Simulation summary

[DFT (PBEsol)] ScTiSi [P4/nmm, tetragonal]: calculated VBM–CBM gap = 0.00 eV
[r²SCAN+rVV10] Sr2ZnI6 [C2/m, monoclinic]: lowest zone-centre optic mode frequency (negative when imaginary) = -78.67 cm-1
[vdW-DF3-opt1] ZrRhPdCu [Pmmm, orthorhombic]: formation energy from the elements = -0.66 eV/atom
[HSEsol] TiRhNiCu [Pmmm, orthorhombic]: shear sound speed (polycrystalline) = 3.326 km s⁻¹, ΘD (elastic) = 479.9 K
[AM05] Au2NiIn [I4/mmm] (remark: doubtful: it includes the strain energy of another functional's geometry): formation energy from the elements = -0.01 eV/atom
[r2SCAN meta-GGA] BeCu2SiS4 [I-42m, tetragonal] (remark: without LO-TO splitting): highest optical phonon frequency at Γ = 569 cm-1
[HSE06 hybrid DFT] CsRb3K2As2 [P3m1], +2% uniaxial strain along [0001]: calculated VBM–CBM gap = 0.50 eV
[MACE-MPA-0 (machine-learned potential)] BaSn2Te3 [P-3m1]: bulk modulus = 34 GPa
[r²SCAN+rVV10] ScPdSi [P-6m2, hexagonal]: density of states within about 0.4 eV of the Fermi energy = 0.381 states/eV per atom, Drude ħω_p (rms average over x, y and z) = 3.939 eV, Drude ħω_p (ab-plane component) = 3.452 eV, unscreened plasma frequency along c = 4.764 eV, orientationally averaged ρλ figure of merit = 18.21 10⁻¹⁶ Ω m², product of resistivity and electron mean free path in the ab plane = 24.11 10⁻¹⁶ Ω m²
[DFT (PBEsol)] Ti2MoSn [P4/mmm, tetragonal] (remark: without LO-TO splitting): highest optical phonon frequency at Γ = 285 cm-1
[DFT (PBEsol)] Zn2SiSeS3 [P1]: volume per atom = 20.2 Å^3/atom
[r2SCAN meta-GGA] Sc4RhPd3 [P4/mmm]: formation energy from the elements = -0.97 eV/atom
[GW (G0W0@r²SCAN)] ordered Mg0.2Zn0.8Se [R3m, rhombohedral]: calculated Eg^dir = 2.726 eV
[DFT (PBEsol)] Cu2GaScS4 [I-42m], on the lattice of Cu2GaAlS4: lowest zone-centre optic mode frequency (negative when imaginary) = 45.71 cm-1
[DFT (PBEsol)] BeCdGeSO3 [P1, triclinic]: isotropic shear modulus μ (Hill approximation) = 37.03 GPa, Hill Young's modulus EH = 97.08 GPa, highest Gamma-point phonon wavenumber of the calculated cell = 848.4 cm-1, Poisson's ratio νH in the Hill approximation = 0.311, polycrystalline longitudinal elastic wave velocity vl = 5.399 km s⁻¹, shear sound speed (polycrystalline) = 2.829 km s⁻¹
[DFT (PBEsol)] BeIn2SiN4 [I-42m, tetragonal]: total (electronic + ionic) dielectric constant = 12.5